Computed values

a parallel-plate capacitor of wurtzite-type Al0.67Sc0.33N(0001) with both Mo(110) plates grounded (8 cation planes thick, ordered alloy with zigzag chains of the rarer cation, bcc Mo strained to fit the film, abrupt single-domain model, with Sc in place of all the outermost cations at its top interface, polarized away from the top interface) was studied in r²SCAN+rVV10 (remark: not checked against measurements; carriers spilled into the film in r2SCAN+rVV10, so barriers and fields reflect a pinned band edge, not the interface), where its E⊥ in the film (normal to the film plane, negative if opposing P) equals 11.9 MV/cm.

Within TASK on r²SCAN+rVV10 geometries, a short-circuited TiN(111)/Hf0.5Zr0.5O2(001)/TiN(111) capacitor with a polar Pca2_1 film and Ti-terminated electrodes (cation-ordered alloy, 8 cation planes thick, rocksalt TiN coherently strained to the film, sharp interfaces, no domain walls, P with respect to cubic fluorite, hydrogen excess of 1/2 per outermost cation at the upper interface, P toward that interface) (remark: not checked against measurements) is found to have an E⊥ in the film (normal to the film plane, negative if opposing P) of 2.8 MV/cm.

the short-circuited W(110)/Pca2_1-Hf0.5Zr0.5O2(001)/W(110) heterostructure (8 cation planes thick, ordered alloy, bcc W strained to fit the film, abrupt single-domain model, polarization counted from cubic fluorite, with Ti in place of all the outermost cations at its top interface, polarized away from the top interface) was studied in TASK on r²SCAN+rVV10 geometries (remark: not checked against measurements), where its E⊥ in the film (normal to the film plane, negative if opposing P) equals 1.4 MV/cm.

the short-circuited Ru(0001)/Pca2_1-Hf0.5Zr0.5O2(111)/Ru(0001) heterostructure (6 cation planes thick, ordered alloy, hcp Ru strained to fit the film, abrupt single-domain model, polarization counted from cubic fluorite, with Zr in place of all the outermost cations at its top interface, polarized away from the top interface) was studied in LDA on r²SCAN+rVV10 geometries (remark: not checked against measurements), where its E⊥ in the film (normal to the film plane, negative if opposing P) equals 1.1 MV/cm.

Within PBEsol on r²SCAN+rVV10 geometries, a shorted capacitor of polar (Pca21) Hf0.5Zr0.5O2 (111) between Pt(111) electrodes (6 cation planes thick, ordered alloy, fcc Pt strained to fit the film, abrupt single-domain model, polarization counted from cubic fluorite, with Si in place of all the outermost cations at its top interface, polarized toward the top interface) (remark: not checked against measurements; an electrode reconstructed; rough, as the potential in the film isn't linear) is found to have an E⊥ in the film (normal to the film plane, negative if opposing P) of -2.7 MV/cm.